Calculated properties

1. HfRuSi (#46): DFT-r2SCAN mean atoms-in-molecules (AIM) charge on Hf 1.67 e, mean atoms-in-molecules (AIM) charge on Ru -0.98 e, mean atoms-in-molecules (AIM) charge on Si -0.69 e
2. NiPd4Zn3 (P4/mmm): DFT-r2SCAN mean atoms-in-molecules (AIM) charge on Ni 0.20 e, mean atoms-in-molecules (AIM) charge on Pd -0.42 e, mean atoms-in-molecules (AIM) charge on Zn 0.49 e
3. K2DyHoSe4 (P2/m): r2SCAN+rVV10 mean atoms-in-molecules (AIM) charge on K 0.80 e, mean atoms-in-molecules (AIM) charge on Dy 1.90 e, mean atoms-in-molecules (AIM) charge on Ho 1.91 e, mean atoms-in-molecules (AIM) charge on Se -1.35 e
4. Y2Te3 (P21/m): r2SCAN+rVV10 mean atoms-in-molecules (AIM) charge on Y 1.85 e, mean atoms-in-molecules (AIM) charge on Te -1.23 e
5. Ba2AcNbO6 (#148): DFT-r2SCAN mean atoms-in-molecules (AIM) charge on Ba 1.57 e, mean atoms-in-molecules (AIM) charge on Ac 2.22 e, mean atoms-in-molecules (AIM) charge on Nb 2.87 e, mean atoms-in-molecules (AIM) charge on O -1.37 e
6. Mg2TiZn6 (#191): DFT-r2SCAN mean atoms-in-molecules (AIM) charge on Mg 1.57 e, mean atoms-in-molecules (AIM) charge on Ti 1.17 e, mean atoms-in-molecules (AIM) charge on Zn -0.72 e
7. BiGa2S4 (#126): DFT-r2SCAN mean atoms-in-molecules (AIM) charge on Bi 1.00 e, mean atoms-in-molecules (AIM) charge on Ga 1.31 e, mean atoms-in-molecules (AIM) charge on S -0.91 e
8. Cs3Rb2PuF9 (P-3m1): r2SCAN+U mean atoms-in-molecules (AIM) charge on Cs 0.91 e, mean atoms-in-molecules (AIM) charge on Rb 0.89 e, mean atoms-in-molecules (AIM) charge on Pu 2.72 e, mean atoms-in-molecules (AIM) charge on F -0.81 e